Formula; Symmetry; Theory; Result
CoSi₄; I4/mmm; r2SCAN; "unscreened Drude ħω_p 5.36 eV; minimum unscreened plasma energy over polarizations 3.56 eV; position of the lowest plasmon resonance 19.99 eV; total solar absorptance of an opaque surface 42 %; luminous transmittance of a 10 nm thick film 24 %; width of the hyperbolic region 0.00 eV"
Tl2ICl; R3m; r²SCAN+rVV10; "closest Tl–Cl contact distance 3.18 Å; closest Tl–I contact distance 3.46 Å"